[r²SCAN+rVV10] As1 Cr1 S3 (Pnma), at a temperature of 600 K: lattice thermal conductivity within one 100 nm grain (a) = 0.96 W/(m K), lattice thermal conductivity within one 100 nm grain (b) = 6.2 W/(m K), lattice thermal conductivity within one 100 nm grain (c) = 0.60 W/(m K)
[r²SCAN+rVV10] Ba6 S3 Se2 Te1 (C2/m), at a temperature of 600 K: frequency below which heat is carried (50%) = 36 cm-1, frequency below which heat is carried (90%) = 78 cm-1
[r²SCAN + spin-orbit coupling] Ag1 Cu1 Ge1 Se3 (Cc), p-type conduction (remark: The undoped crystal's own electrons and holes change the coefficient by 10 μV/K or more up to 10¹⁹ per cm³ at 300 K, up to 10²⁰ at 600 K and up to 10²⁰ at 900 K, and the second set's often at heavier doping and lower temperature too. Those values, of which some even have their sign reversed, hang on the gap, and on giving electrons and holes the same relaxation time. r2SCAN usually makes a gap too narrow. HSE06 gives these bands a gap of 0.41 eV): highest power factor over relaxation time (300 K) = 11 ×10¹⁰ W/(m K² s), highest power factor over relaxation time (600 K) = 27 ×10¹⁰ W/(m K² s), highest power factor over relaxation time (900 K) = 39 ×10¹⁰ W/(m K² s)
[DFT-r2SCAN] SrZrWO6 (P-31c), at 600 K: isochoric heat capacity = 2.62 MJ/(m³ K)